Compound  Case  Functional  Remark  Result
Si(OH)₂(OSiH₃)(CH₂CH₃) + H₂O → Si(OH)₃(CH₂CH₃) + SiH₃(OH) (in water)  1 M in pure H2O, no dissociation, no explicit solvent waters  PBE0-D3(BJ)/SMD//B3LYP-D4  checked against only a few measurements  ΔrG(25 °C) 7.0 kJ/mol
Si(OH)(NH₂)₂(NHSiH₃) + H₂O → SiH₃(NH₂) + Si(OH)₂(NH₂)₂ (in water)  1 M in pure H2O, no dissociation, no explicit solvent waters  r2SCAN-D4/SMD//B3LYP-D4  checked against only a few measurements  ΔrG(25 °C) -42.0 kJ/mol
H₂O + GeH(OH)₃ → H₂ + Ge(OH)₄ (in water)  1 M in pure H2O, no dissociation, no explicit solvent waters  ωB97M-V/C-PCM//B3LYP-D4  checked against only a few measurements  ΔrG(25 °C) -23.0 kJ/mol
the aqueous reaction CH3COOH + Si(OH)3(OSi(OH)3) → Si(OH)3(OC(O)(CH3)) + Si(OH)4  undissociated molecules at 1 mol/L in pure water, no explicit solvent  ωB97M-V/C-PCM//B3LYP-D4  checked against only a few measurements  ΔrG(25 °C) 24.3 kJ/mol
aqueous reaction HOOCCOOH + Ti(OH)3(NHTi(OH)3) → Ti(OH)3(OC(O)(C(O)(OH))) + Ti(OH)3(NH2)  1 M in pure H2O, no dissociation, no explicit solvent waters  PBE0-D3(BJ)/SMD//B3LYP-D4  checked against only a few measurements  ΔrG(25 °C) -76.2 kJ/mol
H₂O₂ + Ge(OH)(GeH₃)₃ → H₂O + Ge(OH)(GeH₃)₂(OGeH₃) (in water)  1 M in pure H2O, no dissociation, no explicit solvent waters  ωB97M-V/C-PCM//B3LYP-D4  checked against only a few measurements  ΔrG(25 °C) -358.4 kJ/mol
SiHF(SiH₃)₂ + H₂O → SiF(OH)(SiH₃)₂ + H₂ (in water)  1 M in pure H2O, no dissociation, no explicit solvent waters  LC-ωPBE-D3(BJ)/SMD//B3LYP-D4  checked against only a few measurements  ΔrG(25 °C) -70.8 kJ/mol
the aqueous reaction H2O2 + Ge(SiH3)4 → H2O + Ge(SiH3)3(OSiH3)  undissociated molecules at 1 mol/L in pure water, no explicit solvent  ωB97M-V/C-PCM//B3LYP-D4  checked against only a few measurements  ΔrG(25 °C) -398.9 kJ/mol
the aqueous reaction H2O + SiH(OH)3 → Si(OH)4 + H2  undissociated molecules at 1 mol/L in pure water, no explicit solvent  DLPNO-CCSD(T)/CBS//B3LYP-D4 plus ωB97M-V/SMD solvation  checked against only a few measurements  ΔrG(25 °C) -87.6 kJ/mol
the aqueous reaction HF + Si(OH)3(NH2) → NH3 + SiF(OH)3  undissociated molecules at 1 mol/L in pure water, no explicit solvent  r2SCAN-D4/SMD//B3LYP-D4  checked against only a few measurements; the continuum hydrates HF too weakly  ΔrG(25 °C) -83.5 kJ/mol
CH₃C(O)OOH + SiH(OH)(NH₂)(SiH₃) → CH₃COOH + Si(OH)₂(NH₂)(SiH₃) (in water)  1 M in pure H2O, no dissociation, no explicit solvent waters  PBE0-D3(BJ)/SMD//B3LYP-D4  checked against only a few measurements  ΔrG(25 °C) -438.2 kJ/mol
the aqueous reaction HCl + SiH2(SiH3)2 → H2 + SiHCl(SiH3)2  undissociated molecules at 1 mol/L in pure water, no explicit solvent  DLPNO-CCSD(T)/CBS//B3LYP-D4 plus ωB97M-V/SMD solvation  checked against only a few measurements  ΔrG(25 °C) -57.4 kJ/mol
aqueous NH₂OH + Ti(OH)₃(OTi(OH)₃) reaction that gives Ti(OH)₃(ONH₂) + Ti(OH)₄  1 M in pure H2O, no dissociation, no explicit solvent waters  DLPNO-CCSD(T)/CBS//B3LYP-D4 plus ωB97M-V/SMD solvation  checked against only a few measurements  ΔrG(25 °C) -4.4 kJ/mol
the aqueous reaction HCl + Ge(OH)3(NHGeH3) → GeH3(NH2) + GeCl(OH)3  undissociated molecules at 1 mol/L in pure water, no explicit solvent  r2SCAN-D4/SMD//B3LYP-D4  checked against only a few measurements  ΔrG(25 °C) -46.5 kJ/mol
the aqueous reaction H2O2 + GeH(GeH3)(SiH3)2 → H2O + GeH(GeH3)(SiH3)(OSiH3)  undissociated molecules at 1 mol/L in pure water, no explicit solvent  r2SCAN-D4/SMD//B3LYP-D4  checked against only a few measurements  ΔrG(25 °C) -402.4 kJ/mol
HCl + Ga(OH)₂(SbH₂)(H₂O) → GaCl(OH)₂(H₂O) + SbH₃ (in water)  1 M in pure H2O, no dissociation, no explicit solvent waters  ωB97M-V/SMD//B3LYP-D4  checked against only a few measurements  ΔrG(25 °C) -64.1 kJ/mol; electronic energy difference ΔEel (products minus reactants) -60.1 kJ/mol
aqueous reaction between Ge(OH)₃(OGe(OH)₃) and H₃PO₄ that yields P(O)(OH)₂(OGe(OH)₃) plus Ge(OH)₄  1 M in pure H2O, no dissociation, no explicit solvent waters  ωB97M-V/C-PCM//B3LYP-D4  checked against only a few measurements  ΔrG(25 °C) 4.0 kJ/mol
Si(CH₃)₄ + HF → CH₄ + SiF(CH₃)₃ (in water)  1 M in pure H2O, no dissociation, no explicit solvent waters  ωB97M-V/SMD//B3LYP-D4  checked against only a few measurements; the continuum hydrates HF too weakly  ΔrG(25 °C) -144.8 kJ/mol; electronic energy difference ΔEel (products minus reactants) -142.5 kJ/mol
aqueous reaction H2O + [Si(OH)(BH3)(SiH3)2]⁻ → [Si(OH)2(BH3)(SiH3)]⁻ + SiH4  1 M in pure H2O, no dissociation, no explicit solvent waters  ωB97M-V/SMD//B3LYP-D4  checked against only a few measurements  ΔrG(25 °C) -102.6 kJ/mol; electronic energy difference ΔEel (products minus reactants) -87.0 kJ/mol
aqueous-phase process SiF(NH₂)₂(NHSiH₃) + H₂SO₄ → SiH₃(NH₂) + SiF(NH₂)₂(OS(O)₂(OH))  1 M in pure H2O, no dissociation, no explicit solvent waters  r2SCAN-D4/SMD//B3LYP-D4  checked against only a few measurements  ΔrG(25 °C) -86.1 kJ/mol
aqueous NH₃ + Sn(OH)₃(OSn(OH)₃) reaction that gives Sn(OH)₃(NH₂) + Sn(OH)₄  1 M in pure H2O, no dissociation, no explicit solvent waters  LC-ωPBE-D3(BJ)/SMD//B3LYP-D4  checked against only a few measurements  ΔrG(25 °C) 8.0 kJ/mol
HCl + Zr(OH)₃(NHZrF₃) → ZrF₃Cl + Zr(OH)₃(NH₂) (in water)  1 M in pure H2O, no dissociation, no explicit solvent waters  ωB97M-V/SMD//B3LYP-D4  checked against only a few measurements  ΔrG(25 °C) -75.7 kJ/mol; electronic energy difference ΔEel (products minus reactants) -88.8 kJ/mol
HBr + Al(OH)₂(SbH₂)(H₂O) → AlBr(OH)₂(H₂O) + SbH₃ (in water)  1 M in pure H2O, no dissociation, no explicit solvent waters  ωB97M-V/C-PCM//B3LYP-D4  checked against only a few measurements  ΔrG(25 °C) -118.3 kJ/mol
SiHF₂(GeH₃) + H₂O₂ → SiHF₂(OGeH₃) + H₂O (in water)  1 M in pure H2O, no dissociation, no explicit solvent waters  PBE0-D3(BJ)/SMD//B3LYP-D4  checked against only a few measurements  ΔrG(25 °C) -459.5 kJ/mol
the aqueous reaction H3PO4 + SiH2(GeH3)2 → P(O)(OH)2(OSiH2GeH3) + GeH4  undissociated molecules at 1 mol/L in pure water, no explicit solvent  ωB97M-V/C-PCM//B3LYP-D4  checked against only a few measurements  ΔrG(25 °C) -57.3 kJ/mol
SiF(OSiH₃)₃ + H₂O₂ → SiF(OOH)(OSiH₃)₂ + SiH₃(OH) (in water)  1 M in pure H2O, no dissociation, no explicit solvent waters  DLPNO-CCSD(T)/CBS//B3LYP-D4 plus ωB97M-V/SMD solvation  checked against only a few measurements  ΔrG(25 °C) 36.0 kJ/mol
HF + SiCl₃(OH) → HCl + SiFCl₂(OH) (in water)  1 M in pure H2O, no dissociation, no explicit solvent waters  r2SCAN-D4/SMD//B3LYP-D4  checked against only a few measurements; the continuum hydrates HF too weakly  ΔrG(25 °C) -46.9 kJ/mol
the aqueous reaction NH2OH + GeH2(GeH3)2 → GeH2(GeH3)(ONH2) + GeH4  undissociated molecules at 1 mol/L in pure water, no explicit solvent  DLPNO-CCSD(T)/CBS//B3LYP-D4 plus ωB97M-V/SMD solvation  checked against only a few measurements  ΔrG(25 °C) 19.6 kJ/mol
CH₃C(O)OOH + SiH(GeH₃)(SiH₃)₂ → CH₃COOH + SiH(GeH₃)(SiH₃)(OSiH₃) (in water)  1 M in pure H2O, no dissociation, no explicit solvent waters  r2SCAN-D4/SMD//B3LYP-D4  checked against only a few measurements  ΔrG(25 °C) -460.3 kJ/mol
the aqueous reaction Si(OH)2(CH3)(OSi(OH)3) + H2O → Si(OH)3(CH3) + Si(OH)4  undissociated molecules at 1 mol/L in pure water, no explicit solvent  LC-ωPBE-D3(BJ)/SMD//B3LYP-D4  checked against only a few measurements  ΔrG(25 °C) 5.9 kJ/mol
[Ga(OH)₃(NH₂)]⁻ + HF → [GaF(OH)₃]⁻ + NH₃ (in water)  1 M in pure H2O, no dissociation, no explicit solvent waters  DLPNO-CCSD(T)/CBS//B3LYP-D4 plus ωB97M-V/SMD solvation  checked against only a few measurements; the continuum hydrates HF too weakly; continuum solvation is poor at so high a charge  ΔrG(25 °C) -97.7 kJ/mol
H₂O₂ + Zr(OH)₃(OZrF₃) → ZrF₃(OOH) + Zr(OH)₄ (in water)  1 M in pure H2O, no dissociation, no explicit solvent waters  DLPNO-CCSD(T)/CBS//B3LYP-D4 plus ωB97M-V/SMD solvation  checked against only a few measurements  ΔrG(25 °C) 8.8 kJ/mol